the aqueous cleavage of the Si-H bond of Si(AsH2)(SiH3)(OH)-H (a cluster model of silicon with arsenic) by OH⁻, 3 further explicit waters, etchant at 1 mol/L, associative path by LC-ωPBE-D3(BJ)/SMD//B3LYP-D4 (remark: this method missed its lab check; in ωB97M-V/SMD it lies below a neighboring minimum, so is no barrier from that side) => G(TS3, H transfer) − G(isolated reactants) at 25 °C 26.4 kJ/mol
H₃O⁺-mediated hydrolysis of the P–O bond of PH(O)(OCH₂CH₃)-OCH₂CH₃ in water, 3 further explicit waters, etchant at 1 mol/L, associative path by ωB97M-V/SMD//B3LYP-D4 (remark: this method missed its lab check; in ωB97M-V/SMD it lies below a neighboring minimum, so is no barrier from that side; probably too high, as the hydronium must stay beside the bond) => ΔG(isolated reactants → TS3) at 25 °C with P-O bond breaking and H transfer in TS3 94.5 kJ/mol
aqueous cleavage of the Si-H bond of SiH(SiH3)2-H (a cluster model of silicon) by OH⁻ with N(CH3)4⁺, 3 further explicit waters, etchant at 1 mol/L, its parts already together, associative path by LC-ωPBE-D3(BJ)/SMD//B3LYP-D4 (remark: this method missed its lab check; in ωB97M-V/SMD it lies below a neighboring minimum, so is no barrier from that side) => G(TS3, H transfer) − G(isolated reactants) at 25 °C 55.0 kJ/mol
the aqueous cleavage of the Si-N bond of Si(NH2)2F-NH2 (a cluster model of silicon nitride) by OH⁻, 3 further explicit waters, etchant at 1 mol/L, associative path by ωB97M-V/SMD//B3LYP-D4 (remark: this method missed its lab check; in ωB97M-V/SMD it lies below a neighboring minimum, so is no barrier from that side) => G(TS3, H transfer) − G(isolated reactants) at 25 °C -5.5 kJ/mol, TS4 Gibbs energy ΔG referenced to the separate reactants at 25 °C (Si–N bond rupture) -7.4 kJ/mol
Zr–N bond-breaking step in wet etching of surface-oxidized zirconium nitride by aqueous H₂O₂ (Zr(OH)₃-NHZr(OH)₃ cluster, no O–O scission), 3 further explicit waters, etchant at 1 mol/L, a path on which the metal first binds the new group by PBE0-D3(BJ)/SMD//B3LYP-D4 (remark: this method missed its lab check; in ωB97M-V/SMD it lies below a neighboring minimum, so is no barrier from that side; includes the metal's uptake of water; the metal may hold too few waters; forms with a further bridge, which can be much lower, were left out) => Gibbs free energy of TS3 (Zr–O bond formation with H transfer) relative to the separated reactants at 25 °C -141.7 kJ/mol
aqueous-phase F⁻ attack that cleaves the Si–N bond of the SiN_x model cluster Si(OH)₃-NH₂, 2 further explicit waters, etchant at 1 mol/L, associative path by DLPNO-CCSD(T)/CBS//B3LYP-D4 plus ωB97M-V/SMD solvation (remark: this method missed its lab check; in ωB97M-V/SMD it lies below a neighboring minimum, so is no barrier from that side) => G(TS3, H transfer) − G(isolated reactants) at 25 °C 20.5 kJ/mol
the aqueous cleavage of the Si-O bond of SiF3-OSi(OH)2F (a cluster model of SiO2) by HF, 3 further explicit waters, etchant at 1 mol/L, associative path by LC-ωPBE-D3(BJ)/SMD//B3LYP-D4 (remark: this method missed its lab check; in ωB97M-V/SMD it lies below a neighboring minimum, so is no barrier from that side) => G(TS3, H transfer) − G(isolated reactants) at 25 °C 2.3 kJ/mol
the aqueous cleavage of the Si-N bond of Si(NH2)F2-NHSiH3 (a cluster model of silicon nitride) by HF2⁻, 3 further explicit waters, etchant at 1 mol/L, associative path by DLPNO-CCSD(T)/CBS//B3LYP-D4 plus ωB97M-V/SMD solvation (remark: this method missed its lab check; no saddle was found, so a constrained structure stands in for it) => Gibbs energy ΔG of the Si–N bond-breaking transition state TS3 at 25 °C referenced to infinitely separated reactants 15.5 kJ/mol
the aqueous cleavage of the Si-O bond of Si(OH)3-OSiH3 (a cluster model of SiO2) by water (helped by acetic acid), 3 further explicit waters, etchant at 1 mol/L, associative path by ωB97M-V/C-PCM//B3LYP-D4 (remark: this method missed its lab check; in ωB97M-V/SMD it lies below a neighboring minimum, so is no barrier from that side) => G(TS3, H transfer) − G(isolated reactants) at 25 °C 76.5 kJ/mol
Ge–O scission by HF₂⁻(aq) in the GeF₃-OSiH₃ cluster representing the oxide of SiGe, 3 further explicit waters, etchant at 1 mol/L, associative path by ωB97M-V/C-PCM//B3LYP-D4 (remark: this method missed its lab check; in ωB97M-V/SMD it lies below a neighboring minimum, so is no barrier from that side) => G(TS3, H transfer) − G(isolated reactants) at 25 °C -90.8 kJ/mol
aqueous cleavage of the In-O bond of In(OH)2(H2O)-OIn(OH)2(H2O) (a cluster model of In2O3) by oxalic acid, 3 further explicit waters, etchant at 1 mol/L, a path on which the metal first binds the new group by LC-ωPBE-D3(BJ)/SMD//B3LYP-D4 (remark: this method missed its lab check; no saddle was found, so a constrained structure stands in for it; includes the metal's uptake of water; the metal may hold too few waters; forms with a further bridge, which can be much lower, were left out) => Gibbs energy ΔG of the In–O bond-breaking transition state TS3 at 25 °C referenced to infinitely separated reactants -84.2 kJ/mol
wet-etch step in which aqueous HF and H₃O⁺ together break the Si-O bond of SiH(OH)₂-OSiH₃ (a cluster representing HSQ), 3 further explicit waters, etchant at 1 mol/L, its parts already together, associative path by DLPNO-CCSD(T)/CBS//B3LYP-D4 plus ωB97M-V/SMD solvation (remark: this method missed its lab check; in ωB97M-V/SMD it lies below a neighboring minimum, so is no barrier from that side) => Gibbs energy ΔG of the Si–O bond-breaking transition state TS3 at 25 °C referenced to infinitely separated reactants 33.0 kJ/mol
the aqueous cleavage of the Si-N bond of Si(NHSiH3)2(OH)-NHSiH3 (a cluster model of silicon nitride) by OH⁻, 3 further explicit waters, etchant at 1 mol/L, associative path by LC-ωPBE-D3(BJ)/SMD//B3LYP-D4 (remark: this method missed its lab check; in ωB97M-V/SMD it lies below a neighboring minimum, so is no barrier from that side) => Gibbs energy ΔG of the Si–N bond-breaking transition state TS3 at 25 °C referenced to infinitely separated reactants 54.2 kJ/mol
aqueous cleavage of the Ti-N bond of Ti(NH2)3-NHTi(NH2)3 (a cluster model of a nitrogen-rich nitride of Ti) by HF with H3O⁺, 3 further explicit waters, etchant at 1 mol/L, its parts already together, a path on which the metal first binds the new group by PBE0-D3(BJ)/SMD//B3LYP-D4 (remark: this method missed its lab check; the vibrations don't confirm a saddle; includes the metal's uptake of water; the metal may hold too few waters; forms with a further bridge, which can be much lower, were left out) => Gibbs energy ΔG of the Ti–N bond-breaking transition state TS3 at 25 °C referenced to infinitely separated reactants -427.7 kJ/mol
the aqueous cleavage of the Si-N bond of Si(NH2)(OH)2-N(SiH3)2 (a cluster model of silicon nitride) by OH⁻, 3 further explicit waters, etchant at 1 mol/L, associative path by ωB97M-V/SMD//B3LYP-D4 (remark: this method missed its lab check; in ωB97M-V/SMD it lies below a neighboring minimum, so is no barrier from that side) => G(TS3, H transfer) − G(isolated reactants) at 25 °C 18.8 kJ/mol
HF₂⁻-induced Si–Si cleavage of Si(SiH₃)₂(OH)-SiH₃ in water (cluster model for Si), 2 further explicit waters, etchant at 1 mol/L, associative path by PBE0-D3(BJ)/SMD//B3LYP-D4 (remark: this method missed its lab check; in ωB97M-V/SMD it lies below a neighboring minimum, so is no barrier from that side) => G(TS3, H transfer) − G(isolated reactants) at 25 °C 64.9 kJ/mol
cleavage of the Si-N bond in Si(NH₂)₂(OH)-NHSiH₃ (Si3N4 cluster model) by aqueous HF in the presence of HCl, 3 further explicit waters, etchant at 1 mol/L, its parts already together, associative path by ωB97M-V/SMD//B3LYP-D4 (remark: this method missed its lab check; in ωB97M-V/SMD it lies below a neighboring minimum, so is no barrier from that side) => G(TS3, H transfer) − G(isolated reactants) at 25 °C -78.2 kJ/mol
aqueous cleavage of the Si-N bond of Si(OH)2-NH in the ring Si(OH)2NH(SiH2NH)3 (a cluster model of silicon nitride) by F⁻, 3 further explicit waters, etchant at 1 mol/L, associative path by PBE0-D3(BJ)/SMD//B3LYP-D4 (remark: this method missed its lab check) => ΔG(isolated reactants → TS3) at 25 °C with Si-N bond breaking and H transfer in TS3 70.9 kJ/mol, ΔG_PC relative to isolated reactants (T = 25 °C) 2.2 kJ/mol
HF₂⁻-mediated Si–O bond scission in the SiO₂ model cluster Si(OH)F₂-OSiH₃ in water, 4 further explicit waters, etchant at 1 mol/L, associative path by ωB97M-V/SMD//B3LYP-D4 (remark: this method missed its lab check; in ωB97M-V/SMD it lies below a neighboring minimum, so is no barrier from that side) => G(TS3, H transfer) − G(isolated reactants) at 25 °C -6.4 kJ/mol
Si–O bond-breaking step in the wet etching of SiO₂ (modeled by the SiF₃-OSiH₃ cluster) by aqueous HF with H₃PO₄, 3 further explicit waters, etchant at 1 mol/L, its parts already together, associative path by ωB97M-V/C-PCM//B3LYP-D4 (remark: this method missed its lab check; in ωB97M-V/SMD it lies below a neighboring minimum, so is no barrier from that side) => G_rel of the 3rd TS (2 H transfers, T = 25 °C, separated reactants as reference) 24.1 kJ/mol
Si–N bond cleavage by aqueous HF₂⁻ in the silicon nitride cluster model Si(NH₂)(OH)₂-N(SiH₃)₂, 3 further explicit waters, etchant at 1 mol/L, associative path by r²SCAN-D4/SMD//B3LYP-D4 (remark: this method missed its lab check; in ωB97M-V/SMD it lies below a neighboring minimum, so is no barrier from that side) => G(TS3, H transfer) − G(isolated reactants) at 25 °C 16.2 kJ/mol
aqueous cleavage of the Si-O bond of Si(OH)2F-OSiH3 (a cluster model of SiO2) by water (helped by acetic acid), 3 further explicit waters, etchant at 1 mol/L, associative path by r²SCAN-D4/SMD//B3LYP-D4 (remark: this method missed its lab check; in ωB97M-V/SMD it lies below a neighboring minimum, so is no barrier from that side) => G(TS3, H transfer) − G(isolated reactants) at 25 °C 40.1 kJ/mol
HF-induced Ge–Cl bond rupture in Ge(OH)₃-Cl in aqueous media, 3 further explicit waters, etchant at 1 mol/L, associative path by ωB97M-V/SMD//B3LYP-D4 (remark: this method missed its lab check; in ωB97M-V/SMD it lies below a neighboring minimum, so is no barrier from that side) => ΔG(isolated reactants → TS3) at 25 °C with Ge-Cl bond breaking and H transfer in TS3 17.2 kJ/mol
cleavage of the Ge–O bond by HF in water for the GeCl₂(OH)-OGeH₃ cluster model of GeO₂, 3 further explicit waters, etchant at 1 mol/L, associative path by LC-ωPBE-D3(BJ)/SMD//B3LYP-D4 (remark: this method missed its lab check; the vibrations don't confirm a saddle) => Gibbs energy ΔG of the Ge–O bond-breaking transition state TS3 at 25 °C referenced to infinitely separated reactants 42.5 kJ/mol